DFT results

## Au10CrTi [Pmma], 2:2 superlattice
PET-OMat-S (machine-learned potential) results
average volume per atom: 18 Å³ per atom

## Fe4InGa [P-3m1], 1 + 1 superlattice
DFT-PBEsol results
net magnetic moment μ: 1.5 μB per atom

## PdPtFe2Si2 [P4mm]
rSCAN results
net magnetic moment μ: 0.6 μB per atom

## Ta2AsP [Imm2], 3:3 superlattice
DFT-PBEsol results
formation energy from the elements: -0.8 eV/atom

## Cs2SnGeCl2Br4 [Cm], 2 + 2 superlattice
TM results
remark: doubtful: the result may owe much to the strain of another method's geometry
calculated energy band gap: 0.7 eV

## ZrHfB [P2/c], 2:2 superlattice
DFT (r2SCAN) results
remark: doubtful: the result may have an error that comes from the set-up or the analysis
average distance from Zr to its 6 nearest neighbors: 2.825 angstrom
average distance from Hf to its 6 nearest neighbors: 2.805 angstrom

## AmI3 [P63/m]
DFT-PBEsol results
formation energy from the elements: -1.4 eV/atom

## AuMg2Sr [Cmcm]
DFT (LDA) results
density of states within about 0.4 eV of the Fermi energy: 0.543 states/eV per atom

## GaCuZr [P63/mmc]
hybrid DFT (HSE06) results
density of states within about 0.4 eV of the Fermi energy: 0.537 states/eV per atom

## DyKO2 [R-3m]
PBEsol+SOC results
highest spin magnetic moment among all atomic sites: 4.729 μB
magnitude of the largest atomic orbital magnetic moment: 2.508 μB

## Mn2TaHf [P4/mmm]
OFR2 results
calculated energy band gap: 0.0 eV

## Ni4Mn2PtFe [Amm2]
TM results
net magnetic moment μ: 1.6 μB per atom

## Ni4Mn2NbTa [P4/mmm], 1:1 superlattice
PBEsol+SOC results
net magnetic moment μ: 0.6 μB per atom

## LuGdO3 [P3m1], 1:1 superlattice
r²SCAN+SOC results
net magnetic moment μ: 1.4 μB per atom

## Co2Cr2SiGe [P-6m2], 1:1 superlattice
PET-OMat-S (machine-learned potential) results
bulk modulus B: 193 GPa

## YSi3 [Cmcm]
r²SCAN+SOC results
average volume per atom: 19 Å³ per atom